{"compound": "Hf1 Re2 W2 Zr1", "space_group": "Imm2, orthorhombic", "method": "SevenNet-0 (machine-learned potential)", "VRH shear modulus G [GPa]": 31.15, "polycrystalline Young's modulus (Hill) [GPa]": 89.27}
{"compound": "YAlN2", "space_group": "P3m1", "method": "DFT-LDA", "direction-averaged hole mass m_h (harmonic mean) [m0]": 1.864}
{"compound": "Al1 La2 Mn1 O6", "space_group": "P4/mmm, tetragonal", "system": "at 5 GPa", "method": "GGA-PBEsol", "remark": "doubtful", "total magnetic moment per atom [Bohr magnetons per atom]": 0.35}
{"compound": "L10 PtPd", "space_group": "P4/mmm, tetragonal", "method": "GGA-PBEsol", "lattice parameter a [Å]": 2.752, "c [Å]": 3.899, "density [g/cc]": 16.96, "average nearest-neighbor distance [Å]": 2.752, "min. Pt–1NN distance [Å]": 2.752, "longest Pt bond length in the first coordination shell [Å]": 2.754}